PBEsol ΔSCF on HSE06 geometries gives a Ga atom (bonded to 4 O at 1.79 to 1.94 Å; 2.4 Å from the defect's centre; 1.1 Å into the amorphous In3GaZn2O8 from the interface) at an O vacancy (charge +2; 0.5 Å into the amorphous In3GaZn2O8 from the interface) in a stack of a-HfO₂/a-In₃GaZn₂O₈ stack (remark: atoms' shifts narrowly missed their lab check; one small model of the interface; includes a wider rearrangement of the stack) a Ga 2p core-level shift relative to the same atom in the defect-free structure of 0.44 eV, an initial-state contribution to the Ga 2p core-level shift relative to the same atom without the defect of 0.51 eV and a Ga 2p ΔBE, final-state part (with defect minus without, same atom) of -0.07 eV.
HSE06 + one-dimensional multiphonon theory gives a Zn_Ga-V_Ga pair in GaAs (net spin 2 μB at charge 0 and 1 μB at charge -1) (remark: the same atoms are lower as another defect; it has rearranged away from the named sites; one vibration describes it poorly; near or past the s-wave limit, so it only shows fast capture; such values missed their lab check badly, and real capture can be far faster) a hole capture cross-section σ_p at 300 K via direct multiphonon emission, defect charge q = -1 before capture of 6.5e-13 cm², a hole capture cross-section σ_p at 150 K via direct multiphonon emission, defect charge q = -1 before capture of 1.5e-12 cm², a hole capture cross-section σ_p at 450 K via direct multiphonon emission, defect charge q = -1 before capture of 3.7e-13 cm², a direct multiphonon rate coefficient for hole capture at T = 300 K into the defect with initial charge q = -1 of 9.9e-06 cm³/s and a thermal activation energy of σ_p near 300 K, hole capture by the defect in charge state -1 of -0.03 eV.
PBEsol on HSE06 geometries gives a Be_B-Be_B pair in h-BN (at the measured lattice, charge 0, spin 1, about C1 symmetry, nucleus: N with 2 B at 1.42 to 1.43 Å and 1 Be at 1.60 Å, 2.54 Å from the atom with the most spin) an isotropic hyperfine parameter A_iso of ¹⁴N of 7.85 MHz, a dipolar hyperfine coupling T of ¹⁴N (A∥ = A_iso + 2T) of 4.94 MHz, a C_Q(¹⁴N) of -1.35 MHz and a Voronoi atomic spin population ρ of 0.193 electrons.
r2SCAN+rVV10 gives an α-In2Se3-type monolayer of In2Te3 (uniform polarization reversal at fixed lattice, starting with the fourfold metal below and sixfold above, s is the path length over all atoms) (remark: not checked against measurements) an energy relative to the start at s = 2.13 Å of 49.6 meV per 5-atom cell, an energy relative to the start at s = 2.43 Å of 51.0 meV per 5-atom cell and an energy relative to the start at s = 2.71 Å of 51.2 meV per 5-atom cell.
r²SCAN predicts that an O atom (bonded to 1 In and 2 Ga; 3.12 Å from the defect) at an O vacancy holding one H (charge -1; as H on metal; the missing O was bonded to 1 In and 2 Ga; nearest metals Ga at 1.7 Å, Ga at 1.9 Å, In at 1.9 Å, In at 3.2 Å and In at 3.3 Å) in amorphous InGaO_x (In/Ga = 2/1) (remark: such values missed their lab check; a learned potential made the glass; it may ionize in a larger cell; metals trap two of the electrons, and in HSE06 such forms are almost never as stable as charge +1) has a ¹⁷O NMR quadrupolar coupling parameter C_Q of 5.24 MHz and an EFG asymmetry parameter η of 0.59.
r²SCAN gives a regular Si-Si bond with added H and NH2 near the interface of nitrided SiO2 on Si(001) (1.2 Å into the Si from interface 1) (remark: one site in one model; one charge is only metastable; a lower structure may be missing; the same calculation in HSE06 missed its lab check) a thermodynamic transition level ε(+2/0) relative to the Si valence band maximum of -0.43 eV and a thermodynamic transition level ε(+1/0) relative to the Si valence band maximum of -0.86 eV.
HSE06 on r2SCAN geometries predicts that an O atom (bonded to 1 In and 2 Ga; 3.60 Å from the defect) at two interstitial H from a split H2 (charge 0; as one H on metal and a hydroxyl; the metals nearest to either H are Zn at 1.6 Å, Ga at 2.5 Å, Zn at 2.5 Å, Ga at 3.2 Å and In at 3.7 Å) in InGaZnO₄ in a low-density amorphous state at 4.75 g/cm³ (remark: such values missed their lab check; a learned potential made the glass) has a ¹⁷O NMR quadrupolar coupling parameter C_Q of 5.87 MHz.
RPBE//r2SCAN+rVV10 predicts that the removal of one surface atom as CCl4(g) on initially unpassivated, dimerized diamond (100) in the symmetric (2×1) structure, after adsorbing 7.9 chlorine atoms per nm² (1.01 nm² cell) (remark: not checked against measurements; an upper bound; r2SCAN+rVV10's magnetism here may be an artefact) has an energy of removal at the most favourable site found, using surface ligands where any are needed of 7.49 eV.
r2SCAN molecular dynamics gives the recoil ejection of Sb from the surface of bare GaSb(110) (kick along the outward normal to the Sb atom, which has 3 Sb-Ga bonds to the surface and is outermost, 1.58 nm² cell at 0 K, one trajectory after a recoil of 7.927 eV) a ΔE_pot at 159.54 fs of 5.56 eV and a ΔE_pot at 207.54 fs of 6.26 eV.
r2SCAN with semicore states predicts that a Zn atom (bonded to 5 O at 1.96 to 2.23 Å) in amorphous Ga-Zn oxide (Ga:Zn = 2:1) (defect-free, quenched sample 3) (remark: such values missed their lab check; a learned potential made the glass) has a ⁶⁷Zn NQCC (C_Q) of 23.9 MHz.
RPBE on r2SCAN geometries gives Os_Ru in cubic RuAl (Pm3̄m) (rich limits set by the pure elements or spontaneous vacancies, ignoring other compounds) (remark: not checked against measurements) an Os impurity formation energy in the Ru-rich limit, referenced to bulk Os of 0.55 eV and an Os impurity formation energy in the Al-rich limit, referenced to bulk Os of -0.72 eV.
r²SCAN predicts that an O atom (bonded to 3 Ga; 3.07 Å from the defect) at an O vacancy holding one H (charge +1; as H on metal; the missing O was bonded to 3 Ga; nearest metals Ga at 1.9 Å, Ga at 1.9 Å, Ga at 2.2 Å, Ga at 3.2 Å and Ga at 3.4 Å) in amorphous Ga₂O₃ (remark: such values missed their lab check; a learned potential made the glass) has a ¹⁷O NMR quadrupolar coupling parameter C_Q of 4.89 MHz and an EFG asymmetry parameter η of 0.43.
r²SCAN gives Nb_Ga in GaP (net spin 1 μB at charge +1 and 2 μB at charge 0) (remark: such values missed their lab check) a photoluminescence linewidth at 0 K for recombination of a conduction-band electron with the defect in charge state +1 of 0.13 eV and a full width at half maximum of the emission band at 0 K for hole capture at charge 0 of 0.13 eV.
r2SCAN+rVV10 predicts that HCOOH on hydroxylated monoclinic HfO₂(001) with 7.6 bridging OH per nm² (coverage 0.95 per nm², intact) (remark: at best metastable, as a reacted form is lower in r2SCAN+rVV10) has a surface preparation energy (distortion to the adsorption geometry) of 0.36 eV, an adsorbate deformation energy of 0.22 eV, an adsorbate-surface interaction energy relative to the deformed fragments of -1.87 eV, a ΔE_c,nl on adsorption (nonlocal dispersion term) of -0.23 eV, a ΔZPE of adsorption of 0.05 eV and a top harmonic vibrational wavenumber of the adsorbate of 3068 1/cm.
PBEsol ΔSCF on r2SCAN+rVV10 geometries gives a C atom (in C8H21HfO4; bonded to 2 H, O and C; C-O 1.45 Å, C-C 1.51 Å) of reacted Hf(OEt)4 (turned into C8H21HfO4 (with H from the slab, on O)) on SiO₂(101) (α-cristobalite, single SiOH: 4.9 nm⁻²) (coverage 0.61 per nm²) (remark: not checked against measurements; other products may be lower) a core-level C 1s binding-energy shift (relative to C bonded to 2 H, O and C in gaseous Hf(OEt)4) of 0.21 eV.
GGA-PBEsol gives polar orthorhombic (Pca21) HfO2 with Ba on 6.25% of the cation sites and Mo on 6.25% of the cation sites (stress-free, one quasi-random Hf28Ba2Mo2O64 cell, uniform polarization reversal through the tetragonal structure) (remark: the same calculation in r2SCAN+rVV10 missed its lab check; the tetragonal structure is distorted; real films switch at far lower fields) an intrinsic coercive field from the maximum slope of the switching path, forward of 9.6 MV/cm and an ideal coercive field from the steepest point of the switching energy profile, backward of 11.1 MV/cm.
r2SCAN+rVV10 gives single-layer CuYP₂S₆ with the CuInP₂S₆ structure (uniform polarization reversal at fixed lattice, at the transition state) (remark: not checked against measurements) a distance from 6-fold coordinated copper to the nearest sulfur atom of 2.35 Å, a max d(Cu-S) for CN(Cu) = 6 of 3.05 Å, a distance from 6-fold coordinated yttrium to the nearest sulfur atom of 2.74 Å and a max d(Y-S) for CN(Y) = 6 of 2.77 Å.
HSE gives Au_Zr in baddeleyite (ZrO₂) (net spin 1 μB at charge -2 and 0 μB at charge -3, in a metastable form at charge -2) (remark: it has rearranged away from the named sites) a configuration-coordinate difference ΔQ between the q = -2 and q = -3 equilibrium geometries of 16.84 amu^½ Å and a max. atomic displacement, -2/-3 of 1.13 Å.
r²SCAN predicts that the fluorine-on-oxygen substitutional defect in amorphous indium-gallium-zinc oxide (In:Ga:Zn molar ratio of 1:3:2) (at an O site originally bonded to Ga at 1.89 Å, Zn at 1.99 Å, Zn at 1.99 Å, Zn at 2.00 Å) (remark: a learned potential made the glass; not checked against measurements; one site in one model; one of its charges may have a lower form; the ion has left its site, so it's more like an interstitial near a neutral vacancy; includes a lasting rearrangement of the glass) has a transition level (+/-) below E_c of -0.92 eV.
BEEF-vdW on rev-vdW-DF2 geometries predicts that an ordered monolayer of the thiol C6H5F9S (R-SH → RS* + ½ H2, R = 1H,1H,2H,2H-perfluorohexyl) on bare TiN(100) (remark: not checked against measurements; a small difference, which magnifies errors) has a reaction energy ΔE_r per molecule inserted into the monolayer (from 2.80 to 3.20 molecules/nm², negative if downhill) of -1.1 eV and a reaction energy ΔE_r per molecule inserted into the monolayer (from 3.20 to 3.74 molecules/nm², negative if downhill) of -1.5 eV.
r²SCAN predicts that a Ga atom (bonded to 5 O; 2.37 Å from the defect) at interstitial H (charge -1; as H on metal; nearest metals Zn at 1.7 Å, Zn at 1.9 Å, In at 2.3 Å, Ga at 2.4 Å and Zn at 3.1 Å) in a-In–Ga–Zn–O with cation ratio In:Ga:Zn = 5:1:3 (remark: not checked against measurements; a learned potential made the glass; usually not the lowest form at this charge; without the cell's charged background, about 0.2 eV higher per unit of positive charge; with the core hole its sign may differ) has an initial-state Ga 1s core-level shift (CLS) from the mean Ga binding energy in the defect-free film of -0.27 eV and an initial-state Ga 1s core-level binding energy shift relative to the same atom in the defect-free structure of 0.00 eV.
GGA-PBEsol gives the band of the Ge-H stretch of GeH3 bonded to Si (4 modes per cell) at the reacting site after the step Ge2H6(g) → GeH3* + GeH3* (at two top atoms that face each other across a trough (bare Si and bare Si)) on otherwise H-terminated Si(110) (1.3 nm² cell) (remark: not checked against measurements; the product may have lower forms) a surface-normal component of the infrared intensity per cell of 49 km/mol.
HSE06 ΔSCF on r2SCAN+rVV10 geometries gives an O atom (in C9H21O3Ti; bonded to C and Ti, and to Ti of the surface; one of 2 alike) of the adsorbed product of the step Ti(OiPr)4 → Ti(OiPr)3* + OiPr* on bare TiO₂ anatase (101) surface (coverage 0.86 per nm²) (remark: not checked against measurements; the product may have lower forms) a core-level O 1s binding-energy shift relative to O bonded to C and Ti in gaseous Ti(OiPr)4 of 0.75 eV.
TASK gives a Ga vacancy with added H near the interface of amorphous HfO₂ on amorphous InGaZnO₄ (1.0 Å into the amorphous InGaZnO4 from interface 1) (remark: one site in one model; a metastable level in HSE06; the glass itself may hold the carrier; includes a wider rearrangement of the stack; an unsure charge correction; the same calculation in HSE06 missed its lab check) a thermodynamic charge-state transition energy (+3/+2) measured from the valence band top of amorphous InGaZnO₄ of 0.85 eV.